DFT results

compound  space group  case  method  result
delafossite CuInO2(10-10)  R-3m  film 5.8 angstroms in thickness  PBE  mean distance to the nearest neighbour 1.879 Å; distance between the film's outermost nuclei 5.463 Å; shortest distance between two atoms 1.742 Å
ordered InP0.5As0.5(0 0 1)  P213  film 3.7 angstroms in thickness  HSE06  ionization energy 5.84 eV